DFT results

Q: What does r²SCAN give for wurtzite AlP in P63mc?
A: The rms displacement at 298 K (Al, c) is 0.084 Å, the rms displacement at 298 K (Al, perpendicular to c) is 0.084 Å, the rms displacement at 298 K (P, c) is 0.079 Å and the rms displacement at 298 K (P, perpendicular to c) is 0.080 Å.

Q: What does r²SCAN give for Na₃Al(HPO₄)(PO₄)(OH) in C2/m, monoclinic?
A: The vibrational free energy (50 K) is 111 meV/atom, the vibrational free energy (100 K) is 110 meV/atom, the vibrational free energy (200 K) is 103 meV/atom, the vibrational free energy (298 K) is 90 meV/atom, the vibrational free energy (600 K) is 18 meV/atom and the vibrational free energy (1000 K) is -125 meV/atom.

Q: What does r2SCAN+rVV10 and HSE06 give for Rb2MnTe2 in Ibam?
A: The static dielectric constant is 6.8.

Task: estimate the HSE06+SOC result for CdZn3O4 in P3m1.
Answer: undoped carriers of each sign (900 K) 2.1e+15 per cm³

Q: What does r2SCAN+rVV10 give for In₂TeSe₂ in I4₁md, tetragonal (absolute temperature 300 K)?
A: The median free path (heat carriers) is 46 nm, the median speed (heat carriers) is 1.2 km/s and the median lifetime (heat carriers) is 37 ps.

Task: estimate the r²SCAN result for SrRuIrO₆ in P312, trigonal (absolute temperature 600 K).
Answer: median speed (heat carriers along the best direction) 1.9 km/s and median lifetime (heat carriers along the best direction) 4.4 ps

Q: What does HSE06+SOC give for conduction-band electrons in calcium ferrite-type magnesium aluminium oxide in Pnma, orthorhombic?
A: The Seebeck coefficient at 300 K (doping 1e+18 per cm³) is -370 μV/K, the Seebeck coefficient at 300 K (doping 1e+19 per cm³) is -183 μV/K and the Seebeck coefficient at 300 K (doping 1e+20 per cm³) is -53 μV/K.

Task: estimate the HSE06+SOC result for tellurium in R-3, rhombohedral.
Answer: undoped Seebeck coefficient (600 K) 28 μV/K and undoped Seebeck coefficient (900 K) 42 μV/K